Simulation summary

compound, symmetry, case, theory, remark, result
oxygen vacancy in low-density amorphous InGaZnO₄ (4.75 g/cm³), -, site-averaged, HSE06 + transition-state theory with r2SCAN prefactors, a learned potential made the glass; not checked against measurements, "order of magnitude (log10) of the per-second rate of the vacancy's lowest-barrier move at 100 °C, charge state +2 3.4; order of magnitude (log10) of the per-second rate of the vacancy's lowest-barrier move at 250 °C, charge state +2 6.2; order of magnitude (log10) of the per-second rate of the vacancy's lowest-barrier move at 400 °C, charge state +2 7.7"
wurtzite AlN alloyed with Sc at 41.7% of the cation sites, -, "(0001) film, in-plane biaxial strain -1%, a single quasi-random Al₂₈Sc₂₀N₄₈ configuration", r2SCAN+rVV10, not checked against measurements, stiffened longitudinal acoustic velocity along c 8.49 km s⁻¹
amorphous ZrO₂ film on amorphous Al₂O₃, -, O atom (bonded to 1 H at 0.96 Å and 3 Zr at 2.21 to 2.40 Å; bonded to the added H; 0.5 Å into the amorphous ZrO2 from the interface) at interstitial H (charge +1; at the interface) in a stack, r2SCAN ΔSCF on HSE06 geometries, atoms' shifts narrowly missed their lab check; one small model of the interface, O 1s binding energy shift with respect to the same atom without the defect 2.64 eV
zinc blende AlN with Ca on 12.5% of the cation sites and Zr on 12.5% of the cation sites, -, "stress-free, one quasi-random Al36Ca6Zr6N48 cell", r²SCAN, not checked against measurements, unit-cell dimension a 4.554 angstrom
Pca2₁ ZrO₂, -, "coherent with the (001) plane of the polar phase at +2% biaxial strain, in its own most stable orientation", r2SCAN+rVV10, not checked against measurements, minimum pseudocubic lattice parameter 5.000 angstrom; intermediate pseudocubic lattice parameter 5.162 angstrom; largest pseudocubic lattice parameter 5.376 angstrom
wurtzite ZnO alloyed with Mg at 16.7% of the cation sites, -, "(0001) film, -3% biaxial strain, Zn₄₀Mg₈O₄₈ SQS cell, homogeneous polarization switching via the h-BN-like structure", HSE06 on r2SCAN+rVV10 geometries, -, computed bandgap energy (at the transition state) 2.75 eV
Ta, Im-3m, F migration by the interstitial mechanism, r²SCAN, not checked against measurements, 3D migration energy barrier Em without zero-point correction 0.50 eV; activation barrier for 3D migration including zero-point vibrational energy 0.49 eV
N(Si)2 dangling-bond defect near the interfaces of Si₃N₄ with the polar faces of GaN, -, "2.7 Å into the amorphous Si3N4 from interface 1, the Ga face, (0001), of GaN against Si3N4, total charge 0, reaction: N-H + H′2 → N-H′ + HH′", r²SCAN, "one path at one site in one model; the bonds that change differ from those named; more than one step, with one saddle converged; not checked against measurements", ETS − EIS 0.21 eV; reverse barrier 1.29 eV
reaction RhF* → Rh* + F* on Rh(111) precovered with 9.9 AlF per nm², -, surface cell area 1.01 nm², RPBE//rev-vdW-DF2, "this method puts whole depositions too far uphill; the layer rearranges into a higher form than its reference, and a lower one may exist; an adsorbed state may be short-lived", ΔrE for separately adsorbed species 0.98 eV
the gas-phase ion-pair formation e⁻ + Y(SiH3)Cl2 → YCl2⁺ + SiH3⁻ + e⁻, -, -, B2GP-PLYP-D3(BJ)//ωB97X-D3(BJ), not checked against measurements, 0 K thermochemical threshold energy 7.77 eV
Ga₂O₃ (amorphous), -, "Ga atom (bonded to 5 O; 3.58 Å from the defect) at an O vacancy holding one H (charge +1; as H on metal; the missing O was bonded to 3 Ga; nearest metals Ga at 1.7 Å, Ga at 2.5 Å, Ga at 2.6 Å, Ga at 3.6 Å and Ga at 3.6 Å)", HSE06 on r2SCAN geometries, such values missed their lab check; a learned potential made the glass; includes a lasting rearrangement of the glass, ⁷¹Ga C_Q -17.6 MHz
"one copper atom on an unsupported 1T-HfS₂ monolayer with two sulfur vacancies, one on each side, at the closest possible distance", -, -, rev-vdW-DF2 on r2SCAN+rVV10 geometries, the same calculation in r2SCAN+rVV10 missed its lab check, "E_bind at the most favourable binding site, free-atom reference, positive when bound 3.42 eV; saddle-point energy for permeation relative to the free atom -2.61 eV; energy of the lowest-energy site referenced to the adatom on the pristine sheet -0.88 eV; ETS for penetration vs. adatom on the pristine sheet -0.08 eV"
the gas-phase dissociative electron attachment e⁻ + HfCpMe → HfMe + Cp⁻, -, -, PBE0-D3(BJ)//ωB97X-D3(BJ), not checked against measurements, 0 K thermochemical threshold energy 2.65 eV
Al atom adsorbed on the surface of a freestanding 1T-ZrS₂ monolayer, -, -, dielectric-dependent range-separated hybrid r2SCAN, "a shallow level, mostly set by the cell's size; depends on the cell's size; such values missed their lab check", donor level (+1/0) above Ev 2.18 eV; donor level (+1/0) below Ec 0.67 eV; CTL (+1/0) w.r.t. vacuum -5.32 eV
titanium monosilicide, Pnma, point defect Si_Ti, RPBE + dilute-defect thermodynamics, not checked against measurements, "effective energy of formation of the defect at low temperature, stoichiometric crystal 3.22 eV"
a-HfO₂ with OH coverage of 6.7 nm⁻², -, "Si atom (bonded to O and 3 C) of intact adsorbed SiMe3(OMe), adsorbate coverage of 0.84 per nm²", PBEsol ΔSCF on r2SCAN+rVV10 geometries, "not checked against measurements; one small patch, and a learned potential made the glass", core-level Si 2p3/2 binding-energy shift (relative to Si bonded to O and 3 C in gaseous SiMe3(OMe)) -0.50 eV
L12 Pt₃Ga, -, at the r2SCAN equilibrium geometry, r2SCAN + Boltzmann transport with a constant relaxation time, this method missed its lab check on Hall coefficients for a constant mean free path; the lattice has imaginary phonons at 295 K in one or more functionals, ordinary low-field Hall coefficient RH at 295 K (negative for electrons) 0.924 ×10⁻¹⁰ m³/C
Al–O bond cleavage in Al(OH)F(H₂O)-OAl(OH)₂(H₂O) (a cluster model of Al₂O₃) by HF in aqueous solution, -, "3 extra explicit H2O, [etchant] = 1 M, incoming ligand coordinates to the metal first", r2SCAN-D4/SMD//B3LYP-D4, "this method missed its lab check; the metal has fewer neighbors than in many solids, so may react far more easily than its film; the metal may hold too few waters; ωB97M-V's barriers on metals are below measured ones; forms with a further bridge, which can be much lower, were left out", largest free energy barrier at 25 °C measured from the reactants or any preceding minimum 60.1 kJ/mol; base-10 logarithm of the per-bond Eyring rate in s⁻¹ at 25 °C and an etchant concentration of 1 mol L⁻¹ 2.3
reaction Rh(acac)2* + H* → Rh(acac)* + Hacac* on Si-terminated MnP-type RhSi(011) (axes b < a < c), -, "Hacac: acetylacetone (enol), acac: acetylacetonate", optB88-vdW//rev-vdW-DF2, this method puts whole depositions too far uphill, ΔrE for separately adsorbed species -0.24 eV
gas-phase reaction Cu(hfac)2(thf) → Cu(hfac)2 + THF, -, "hfac: hexafluoroacetylacetonato, thf: tetrahydrofuran", PBE0-D3(BJ), -, "Cu-O bond distance to the departing ligand in the reactant complex 2.302 angstrom; total bond order to the leaving ligand (Wiberg-Mayer analysis) 0.08; relaxed stretching force constant of the bond being broken 33 N/m; Q_Bader(L), L = leaving ligand, reactant geometry 0.04 e; unrelaxed electronic dissociation energy 69 kJ/mol"
a-Si₃N₄ with 4.3 NH₂/nm² and 4.3 NH/nm², -, "reaction N-H* + Si3H8 → N-SiH2(SiH3)* + SiH4, 1.16 nm² surface unit cell, gas-phase pressure of 10 Pa", transition-state theory on HSE06-D3(BJ)//r2SCAN+rVV10, r2SCAN+rVV10 missed its lab check on sticking probabilities; its edge-sharing tetrahedra may be unusually reactive; one patch of a glass that a learned potential made; other bonds change too; the saddle may be that of another motion; the slab has a lower form, "Arrhenius activation energy of the reaction from the adsorbed state at 250 °C 1.09 eV; log10(k/s⁻¹) from the adsorbed state at 250 °C 2.1; decadic logarithm of the reverse reaction rate constant, k in s⁻¹, at 250 °C -3.3; log10 of the reaction probability at 250 °C -8.4"
titanium, P6₃/mmc, "diffusion of interstitial carbon, at the highest-energy saddle point for 3D diffusion, C coordinated by 6 Ti", r²SCAN, -, closest C-Ti contact 1.99 angstrom; separation of the carbon atom from the closest ideal C-neighboring titanium lattice site 1.53 angstrom; C hop length 1.66 angstrom
clean Mo(110), -, "MoCl5 adsorbed on a full inhibitor layer of ethanol (bound by EtOH → C2H5O* + ½ H2; 5.9 per nm²), 1.54 nm² supercell", optB88-vdW//r2SCAN+rVV10, "not checked against measurements; the adsorbed precursor is ionized, so this holds only at about one per cell", "adsorption energy of the intact molecule, negative when bound -2.40 eV"
gaseous SiMe3(OEt), -, name: ethoxytrimethylsilane, ωB97M-V//ωB97X-D3(BJ), not checked against measurements, vertical ionisation energy (VIE) 9.69 eV; adiabatic ionization energy 9.14 eV
"slab model of the orthorhombic Pca21 Hf₀.₅Zr₀.₅O₂ (111) surface (free-standing, 3 cation layers)", -, "polar axis along c, alternating Hf and Zr planes, 4 H₂O adsorbed per 45 Å² surface cell on each side", LDA on r2SCAN+rVV10 geometries, the same calculation in r2SCAN+rVV10 missed its lab check; includes the effect of the field from its faces' net charge, E_ads per H₂O on the clean slab (negative if exothermic) -1.547 eV
the gas-phase dissociative electron attachment e⁻ + PH2(OEt) → PH(OEt)⁻ + H, -, -, B2GP-PLYP-D3(BJ)//ωB97X-D3(BJ), not checked against measurements, 0 K thermochemical threshold energy 2.48 eV
2H-MoSe2, P63/mmc, interstitial Mg, r2SCAN+rVV10, -, Bader charge of the Mg atom in charge state +2 1.67 e; Bader charge of the Mg atom in charge state +1 1.64 e; Bader charge of the Mg atom in charge state 0 1.60 e
ligand redistribution ZnCl₂(g) + AlH(CH₃)₂(g) → ZnHCl(g) + Al(CH₃)₂Cl(g), -, -, PW6B95-D3(BJ)//ωB97X-D3(BJ), not checked against measurements, 298 K reaction enthalpy -61.2 kJ/mol
"cleavage of hydrogen from surface-bound CH₃CCHC, with CH₂CCHC and H both staying adsorbed, on θ-CuAl₂(001) terminated by aluminum", -, -, harmonic transition-state theory on RPBE//rev-vdW-DF2, the surface itself rearranges, "log10(kf/s⁻¹) at 200 °C 1.2; log10(kf/s⁻¹) at 300 °C 3.1; log10(kf/s⁻¹) at 400 °C 4.5; log10(k_rev/s⁻¹) at 300 °C, per site at unit coverages 9.7"
Ir(acac)(CO)2 adsorbed on Ir(111) precovered with 11.2 Al per nm², -, "1.61 nm² cell, acac: acetylacetonate", optB88-vdW//rev-vdW-DF2, "the same calculation in rev-vdW-DF2 missed its lab check on clean surfaces; the surface itself rearranges; a bond is so stretched that an adsorbate may be little more than its pieces; the layer rearranges into a higher form than its reference, and a lower one may exist; it may split as it lands; the search may have missed a lower arrangement of the layer; it binds differently on the clean surface", ΔΔE_ads vs. clean surface (positive = weaker binding) -1.11 eV
gas-phase silylation Co(tmeda)Cl2 + SiH4 → Co(tmeda)(SiH3)Cl + HCl, -, tmeda: tetramethylethylenediamine, transition-state theory with Eckart tunneling on ωB97M-V//ωB97X-D3(BJ), not checked against measurements, decadic logarithm of the fraction of reactive collisions in the infinite-pressure limit at 100 °C -26.8; decadic logarithm of the fraction of reactive collisions in the infinite-pressure limit at 200 °C -22.0; decadic logarithm of the fraction of reactive collisions in the infinite-pressure limit at 300 °C -18.8; decadic logarithm of the fraction of reactive collisions in the infinite-pressure limit at 400 °C -16.5
"hydroxylated wurtzite ZnO(0001), with 5.6 bridging OH per nm²", -, "surface Zn atom (bonded to 3 O, and to N of the adsorbate; 1.2 Å below the adsorbate-free surface's top heavy atom) beside the adsorbed product of the step O-H* + Sn(NMe2)4 → O-Sn(NMe2)3* + HNMe2, coverage 0.92 per nm²", r2SCAN on r2SCAN+rVV10 geometries, the slab has an unscreened polarization field; the product may have lower forms, "ground-state Bader charge of Zn 1.25 e; Zn Bader charge (core-hole state, incl. hole charge) 1.81 e"